First-principles data

formula	case	functional	remark	result
β-phase Si<sub>3</sub>N<sub>4</sub>(0001) with surface group densities of 6.0 nm⁻² (NH<sub>2</sub>) and 6.0 nm⁻² (NH)	reaction Hf-N-H* + SiH2Cl2 → Hf-N-SiH2Cl* + HCl (next cycle's ligand exchange; following N-H* + HfCl4 → N-HfCl3* + HCl and then N-HfCl3* + NH3 → N-HfCl2(NH2)* + HCl and then N-HfCl2(NH2)* + NH3 → N-HfCl(NH2)2* + HCl and then N-HfCl(NH2)2* + NH3 → N-Hf(NH2)3* + HCl; the grafted Hf is bonded to one N and two NH2 of the surface), 1.50 nm² cell	RPBE//r²SCAN+rVV10	not checked against measurements	adsorption energy before reaction (negative if bound) -0.83 eV; reaction energy (from the separated reactants to the separated products, at the best site found) 0.05 eV
low-quartz SiO<sub>2</sub> (0001) surface covered with geminal silanols at 9.7 OH groups per nm²	etch step (*O)2SiF2 + COF2(g) → (*O)SiF3 + *OCOF (COF2 breaking the Si-O back bond), 1.44 nm² cell	HSE06-D3(BJ)//r²SCAN+rVV10	not checked against measurements	adsorption energy before reaction (negative if bound) -0.37 eV; reaction energy (from the separated reactants to the product) 0.83 eV